[r²SCAN] YNi2Au3 (Pc): ΔH_f = -0.44 eV/atom
[r²SCAN] V2MnH6 (I4/mmm): ΔH_f = -0.22 eV/atom
[r²SCAN] Sc4Mg3Ag3 (Cmmm): ΔH_f = -0.14 eV/atom
[r²SCAN] MnNi6Ge (Fm-3m): ΔH_f = -0.20 eV/atom
[r²SCAN] CrRh4 (R-3m): ΔH_f = -0.04 eV/atom
[r²SCAN] Ta4B3 (Cmcm), no spin: ΔH_f = -0.76 eV/atom
[r²SCAN] Cd3Cr9AsS15 (Pm): ΔH_f = -0.94 eV/atom
[r²SCAN] Sr2Ge2Si (Fmmm): ΔH_f = -0.54 eV/atom
[r2SCAN+rVV10] Be4SnS4 (P-3m1): ΔH_f = -0.87 eV/atom
[r²SCAN] Ce2H4Se (R-3m): ΔH_f = -1.09 eV/atom
[r2SCAN+rVV10] NiZnAs (F-43m): ΔH_f = -0.26 eV/atom
[r²SCAN] Ca4HfAs4 (P-1): ΔH_f = -1.32 eV/atom
[r²SCAN] NbO2 (P21/c), no spin: ΔH_f = -2.75 eV/atom [experiment: NbO2 (I41/a): formation enthalpy = -796.2 kJ/mol (298 K)]
[r²SCAN] LiMn2N3 (Cmc21): ΔH_f = -0.43 eV/atom
[r²SCAN] CaC2-III (C2/m): ΔH_f = -0.14 eV/atom [experiment: CaC2 (C11, I4/mmm): formation enthalpy = -59.8 kJ/mol (298 K)]
[LAK] Mg2ZnP2 (P3m1): ΔH_f = -0.61 eV/atom
[r²SCAN] Sc2HfSi (P42/n): ΔH_f = -0.48 eV/atom
[r2SCAN+rVV10] Mo3Bi (I4/mmm): ΔH_f = 0.12 eV/atom
[r²SCAN] Lu4Zr2MnCo9Si2 (P-3m1): ΔH_f = -0.35 eV/atom
[GGA-PBEsol] Co3Ni2Rh6Be2Al3 (P4/mmm): ΔH_f = -0.53 eV/atom
[rev-vdW-DF2] La12Cu5AlSi3Se9S19 (P1): ΔH_f = -1.63 eV/atom
[r²SCAN] Na2Ti5Se8 (C2/m): ΔH_f = -1.33 eV/atom
[GGA-PBEsol] NbFeB2 (Amm2): ΔH_f = -0.52 eV/atom
[r²SCAN] BaMoAgP3 (P21/m): ΔH_f = -0.40 eV/atom